Simulation summary

At the r2SCAN level, an osmium-for-carbon substitution in niobium(IV) carbide (Fm-3m) (remark: not checked against measurements) shows a heat of solution of osmium (references: bulk Os, diamond-phase carbon) of 6.10 eV.
According to rev-vdW-DF2, Si2H6 on Mo3Si(110) with Si termination and an Br precoverage of 7.4 per nm² (periodic surface cell of 1.35 square nanometres) has a net Bader charge of the adsorbate of 0.00 e, a work function change upon adsorption, ΔΦ of -0.01 eV and a highest-frequency harmonic mode of the adsorbate of 2162 cm^-1.
At the HSE06 on r2SCAN geometries level, an H atom (of a hydroxyl; nearest O at 0.987 and 1.75 Å; its O has Ga at 2.00 Å (which has 5 O), Zn at 2.10 Å (4 O), Zn at 2.15 Å (3 O)) at interstitial H (charge -1; as a hydroxyl; nearest metals Zn at 2.6 Å, Zn at 2.6 Å, Zn at 2.6 Å, Ga at 2.6 Å and Zn at 2.8 Å) in amorphous indium gallium zinc oxide with an atomic ratio of In:Ga:Zn = 1:3:6 (remark: such values missed their lab check, which had only other elements; a learned potential made the glass; it may ionize in a larger cell; metals trap two of the electrons, and in HSE06 such forms are almost never as stable as charge +1; includes a lasting rearrangement of the glass) shows a nuclear quadrupole coupling constant C_Q of ²H of 0.226 MHz and an EFG asymmetry parameter η of 0.03.
At the r2SCAN level, an O atom (bonded to 1 In and 3 Zn; 2.51 Å from the defect) at an O vacancy (charge 0; the missing O was bonded to 1 Ga and 2 Zn; nearest metals Ga at 1.4 Å, Zn at 1.5 Å, Zn at 2.1 Å, Zn at 3.1 Å and In at 3.5 Å) in amorphous In-Ga-Zn oxide (In:Ga:Zn = 2:1:3) (remark: not checked against measurements; a learned potential made the glass; with the core hole its sign may differ) shows an initial-state chemical shift of the O 1s binding energy from its mean in the defect-free film of 0.24 eV and an O 1s binding energy shift in the initial-state approximation, relative to the same atom without the defect of 0.31 eV.
According to G0W0@ωB97X-D3(BJ)//ωB97X-D3(BJ), gaseous GaHEt (name: ethylhydridogallium) (remark: not checked against measurements) has a binding energy of the occupied level numbered 7 from the HOMO, degenerate sets counted once of 14.0 eV, a binding energy of the occupied level numbered 8 from the HOMO, degenerate sets counted once of 14.9 eV, a binding energy of the occupied level numbered 9 from the HOMO, degenerate sets counted once of 15.3 eV, a binding energy of the occupied level numbered 10 from the HOMO, degenerate sets counted once of 20.2 eV, a binding energy of the occupied level numbered 11 from the HOMO, degenerate sets counted once of 24.0 eV and a binding energy of the occupied level numbered 12 from the HOMO, degenerate sets counted once of 26.0 eV.
At the r2SCAN on r2SCAN+rVV10 geometries level, a surface O atom (bonded to 3 Y, and to Ti of the adsorbate; 1.0 Å below the adsorbate-free surface's top heavy atom) beside the adsorbed product of the step O-H* + TiCl4 → O-TiCl3* + HCl on (111) facet of Y2O3 in the bixbyite structure, hydroxylated to 3.1 bridging OH per nm² (adsorbate coverage of 0.52 per nm²) (remark: the product may have lower forms) shows a Q_Bader of O (ground state) of -1.34 e and a Bader atomic charge q(O) in the core-hole final state, hole charge counted of -0.83 e.
According to r2SCAN+rVV10, the reaction Ga-O + HF → Ga-F + H-O of one molecule with one Ga-O bond in amorphous Ga2O3 (at one 1.79 Å bond picked for a low transition state, with the attacked Ga bonded to 4 O, and the leaving O to 2 Ga at an angle of 103° to the bond) (remark: a learned potential made the glass; other bonds change too; the molecule falls apart with next to no barrier; the attacked bond doesn't fully break) has a ZPE correction to ΔE_rxn (relative to the separated gas molecule and glass) of 0.11 eV.
At the HISS level, a manganese-for-aluminum substitution in rhombohedral lanthanum aluminum oxide (spin magnetic moments of 3 and 4 μB in charge states +1 and 0, respectively) (remark: a lower electronic state was found; such values missed their lab check) shows an emission FWHM at 0 K for hole capture in charge state 0 of 0.59 eV.
At the HSE06 level, a C vacancy with added 3 H near the interface of nitrided SiO2 on the polar faces of 4H-SiC (3.8 Å into 4H-SiC from interface 1, Si face (0001) of 4H-SiC against nitrided SiO2) (remark: one site in one model; this method missed its lab check) shows a Fermi level above the 4H-SiC VBM at which charge states +3 and +1 have equal formation energy of 0.11 eV, a Fermi level above the 4H-SiC VBM at which charge states +1 and 0 have equal formation energy of 2.05 eV and a Fermi level above the 4H-SiC VBM at which charge states 0 and -1 have equal formation energy of 2.54 eV.
At the optB88-vdW//rev-vdW-DF2 level, Al(CH3)3 adsorbed on Al-terminated γ-TiAl(110) precovered with 3.7 CH3CH(CH3)O per nm² (periodic surface cell of 1.37 square nanometres) (remark: the same calculation in rev-vdW-DF2 missed its lab check on clean surfaces; an adsorbed state may be short-lived; it may split as it lands; the search may have missed a lower arrangement of the layer; it binds differently on the clean surface) shows a weakening of adsorption relative to the clean surface (positive if weaker) of 0.42 eV.
According to HSE06-D3(BJ)//r2SCAN+rVV10, the reaction O-H* + O-SiH(NMe2)2* → (O)2SiH(NMe2)* + HNMe2 (later ligand exchange; following O-H* + SiH(NMe2)3 → O-SiH(NMe2)2* + HNMe2; the grafted Si is bonded to one O of the surface) on Si(100)-(2×1), with one OH and one H on each dimer, and every OH on the same side of the row (1.18 nm² cell) (remark: not checked against measurements; may be largely strain) has a reaction energy to the separated products of 0.37 eV, a surface reaction energy before desorption of the gaseous product of 0.03 eV and a desorption energy of the gaseous byproduct of 0.33 eV.
According to PBEsol, the band of the Mo-C stretch of C bonded to Mo and O (mixed with the torsion of NH2 bonded to Si; the lower in wavenumber of 2 such; one mode per cell) at the reacting site after the step Mo(CO)6 → Mo(CO)5* + CO on β-Si3N4(0001) with surface densities of 6.0 nm⁻² for NH2 and 6.0 nm⁻² for NH (slab model with a cell area of 1.5 nm²) (remark: such values missed their lab check in r2SCAN+rVV10; the product may have lower forms; less sure, as it couples to atoms that were held) has a band position (harmonic approximation) of 433 cm^-1.
At the RPBE//rev-vdW-DF2 level, the reaction Rh(acac)(cod)* → Rh(cod)* + acac* on Rh(211) precovered with 1.1 acac per nm² (1.78 nm² cell, acac: acetylacetonate, cod: 1,5-cyclooctadiene) (remark: the barrier may be far too high, as the path may not begin at the reactant's lowest pose; the clean surface was searched harder than the layer) shows a TS energy shift, covered minus clean surface, gas-referenced of 1.65 eV.
According to HSE06, a manganese-for-hafnium substitution in hafnium orthosilicate (I41/amd) (charge +1, spin 2, about Cs symmetry, nucleus: Si with 4 O at 1.59 to 1.64 Å, 2.64 Å from the atom with the most spin) (remark: the ground state is unsure; the isotropic part lacks core polarization) has a ²⁹Si A-tensor principal component of least magnitude of -3.28 MHz, an intermediate-magnitude principal value of the ²⁹Si hyperfine tensor of -3.67 MHz and a ²⁹Si principal hyperfine coupling constant of largest magnitude of -5.94 MHz.
According to r2SCAN+rVV10, a C atom (in C4O4W; bonded to O and W; one of 2 alike) of the adsorbed product of the step W(CO)5* → W(CO)4* + CO* (earlier: W(CO)6 dissociates at its bond to CO) on bare Cu(111) (coverage 1.14 per nm²) (remark: the product may have lower forms) has a bonded C–O distance of 1.15 Å, a bonded C–W distance of 1.96 Å and a vertical position with respect to the top non-H surface atom prior to adsorption of 2.9 Å.
According to r2SCAN on HSE06 geometries, In on Hf's site in HfO2 (Pca21) (charge 0, spin 1/2, about C1 symmetry, nucleus: In with 7 O at 2.07 to 2.47 Å, part of the defect, 2.47 Å from the atom with the most spin) (remark: a lower, rearranged state exists; the electron may be partly the host's own; the isotropic part lacks core polarization) has an indium-115 isotropic HFC constant of -97.9 MHz and a b(¹¹⁵In) (A∥ = a + 2b) of 2.10 MHz.
According to r2SCAN+rVV10, the band of the antisymmetric Si-C stretch of CH3 bonded to Si (mixed with the skeletal bend at Si bonded to two C, Cl and O; rock of CH3 bonded to Si; one mode per cell) at the reacting site after the step O-H* + SiMe3Cl → O-SiMe2Cl* + CH4 on Q³ α-cristobalite SiO2(101) surface (4.9 SiOH nm⁻²) (slab model with a cell area of 1.6 nm²) (remark: not checked against measurements; the product may have lower forms) has an IR intensity per cell with the field normal to the surface of 1.9 km/mol.
According to harmonic transition-state theory on RPBE//rev-vdW-DF2, the reaction CH2N* → HCN* + H* on Si/Ti-terminated Ti5Si3(0001) (remark: the program warned about an electronic state) has a 200 °C forward rate constant, log10(k/s⁻¹) of 7.6, a 300 °C forward rate constant, log10(k/s⁻¹) of 8.5, a 400 °C forward rate constant, log10(k/s⁻¹) of 9.2 and a lg(k_rev/s⁻¹) at 300 °C, site-normalised, unit coverages of -4.4.
At the DD-r2SCAN level, a silicon-for-arsenic substitution complexed with a gallium vacancy in gallium(III) arsenide (spin magnetic moments of 0 and 1 μB in charge states -2 and -3, respectively) (remark: the pair isn't bound at some charges; such values missed their lab check) shows an emission FWHM at 0 K for hole capture in charge state -3 of 0.11 eV.
According to PBEsol, the band of the antisymmetric deformation of CH3 bonded to Si (mixed with the umbrella of CH3 bonded to N; 7 modes per cell) at the reacting site after the step SiMe3(NMe2) → SiMe3* + NMe2* on bare Au(111) (1.2 nm² cell) (remark: such values missed their lab check in r2SCAN+rVV10; the real surface's full reconstruction is left out; the product may have lower forms) has an intensity-weighted mean harmonic frequency of 1369 cm^-1.
According to DD-r2SCAN, a rhodium-for-titanium substitution in rutile (titania) (total magnetization 2 μB (charge +1) and 1 μB (charge 0), defect in a metastable atomic configuration at charges +1 and 0) (remark: depends on the cell's size; the host also self-traps holes; such barriers missed their lab check, and real ones can be far lower) has a classical hole capture barrier at charge 0 from the configuration coordinate diagram of 0.03 eV and a Marcus barrier for valence-band hole capture by the 0 charge state of 0.02 eV.
At the RPBE//rev-vdW-DF2 level, the reaction SiH3CH3* → CH3* + SiH3* on Ni-terminated δ-Ni2Si(100) (axes b < a < c) precovered with 13.4 Si per nm² (periodic surface cell of 1.05 square nanometres) (remark: the surface itself rearranges; it binds differently on the clean surface; the clean surface's value is doubtful) shows a TS energy shift, covered minus clean surface, gas-referenced of 1.82 eV.
At the LDA level, perovskite BaZrO3 with 1 Ba vacancy and 1 O vacancy in 8 formula units (lowest arrangement found, stress-free, space group Amm2, pseudocubic axes a ≤ b ≤ c) (remark: the same calculation in PBEsol on the r2SCAN+rVV10 structure missed its lab check) shows a high-frequency dielectric constant along a of 4.80, a relative permittivity at optical frequencies for E ∥ b of 4.80 and a c-axis electronic dielectric constant of 4.71.
According to HSE06+D3(BJ), the H interstitial near the amorphous Al2O3/monolayer MoS2 interface (amorphous Al2O3 layer, 0.4 Å away from interface 1, bonded to 1 oxygen when the charge is +1 and to 1 sulfur when it is -1) (remark: one site in one model) has an integrated spin density in charge state -1 of 0.00 μB, a H–S bond length, the shortest bond of the H atom, in charge state -1 of 1.390 Å and an IAO partial charge on H (charge state -1) of 0.03 e.
According to r2SCAN+rVV10, the reaction Si-O + HF → Si-F + H-O of one molecule with one Si-O bond in Na2Si2O5 glass (for one 1.57 Å Si–O bond chosen for a low-energy transition state, attacked Si bonded to 4 O, leaving O bonded to 1 Si and 3 Na at 99°, 101° and 116° to that bond) (remark: this method missed its lab check on reaction energies; a learned potential made the glass; other bonds change too; the search is unsure in glasses with a metal; the molecule falls apart with no barrier; the attacked bond doesn't fully break) has a net reaction energy E_rxn (reference: molecule in vacuum and empty glass matrix, negative values favorable) of -1.00 eV.
At the PBEsol on r2SCAN geometries level, Ga_Ni in a-Ni50Zr50 (average over sites) (remark: not checked against measurements; a learned potential made the glass; only 2 sites gave a value; sites were chosen for an easy hop of the host's atom) shows an impurity–vacancy binding energy with a neighboring V_Ni (positive values mean attraction) of 0.08 eV and a migration barrier into a neighboring Ni vacancy of 0.42 eV.
According to HISS, Ga on Zn's site next to a vacancy of Zn in InGaZnO4 (P2/m) (with its cations ordered, net spin 1 μB at charge 0 and 0 μB at charge -1) (remark: one charge is never the lowest (negative U); such values missed their lab check) has a lattice relaxation energy in charge state 0, starting from the relaxed structure of charge state -1 of 1.19 eV, a Huang–Rhys factor on the q = 0 potential energy surface, starting from the q = -1 structure of 35, an effective mode energy in charge state 0, one-dimensional 0/-1 configuration coordinate of 30 meV, a lattice relaxation energy in charge state -1, starting from the relaxed structure of charge state 0 of 1.32 eV, a Huang–Rhys factor on the q = -1 potential energy surface, starting from the q = 0 structure of 34 and an effective mode energy in charge state -1, one-dimensional 0/-1 configuration coordinate of 35 meV.
According to RPBE-D3//r2SCAN+rVV10, ZrCp(NMe2)3 adsorbed on a free monolayer of WSe2 (coverage 0.66 per nm², intact) (remark: not checked against measurements) has an E_slab+ads − E_slab − E_ads,free of -0.90 eV.
At the HSE06 level, a Ga dangling bond (backed by two As and one O) with added F near the interface of Al2O3 on Ga-terminated GaAs(001) (interface 2: GaAs(001)/Al2O3, lower GaAs face, cation termination, 0.5 Å into GaAs) (remark: one site in one model; shallow levels aren't counted; a lower structure may be missing) shows a q (E_VBM ≤ EF ≤ E_CBM, GaAs) of 0.00 e.
At the HISS level, a nickel interstitial in alpha-aluminium oxide (R-3c) (spin magnetic moments of 1 and 0 μB in charge states +1 and 0, respectively) (remark: this method missed its lab check) shows a transition level ε(+/0) measured from the VBM of 7.13 eV and a transition level ε(+/0) measured down from the CBM of 2.31 eV.
According to harmonic transition-state theory on r2SCAN+rVV10//rev-vdW-DF2, the reaction Mo(NH3)Cp2* → Mo(NH3)(Cp)* + (Cp)* on Mo/N-terminated β-Mo2N(001) (remark: the same calculation in rev-vdW-DF2 missed its lab check on barriers; the barrier may be far too high, as the path may not begin at the reactant's lowest pose; no saddle was found on the path) has a lg(k_rev/s⁻¹) at 300 °C, site-normalised, unit coverages of 9.5.
At the PBEsol on r2SCAN geometries level, an Ti atom dissolved interstitially in amorphous W50Si20N30 (relaxed from the largest voids, site-averaged) (remark: not checked against measurements; a learned potential made the glass; the glass settled further at some sites) shows a solution energy referenced to bulk Ti of -1.56 eV.